{"compound": "AlGaNAs (11-20) surface", "space_group": "P3m1", "system": "film thickness 5.4 Å", "method": "DFT-r2SCAN", "ionization potential (IP) [eV]": 5.34}
{"compound": "carbon dioxide (0001) surface", "space_group": "P3_121", "system": "film thickness 4.6 Å", "method": "DFT-PBE", "ionization potential (IP) [eV]": 9.36}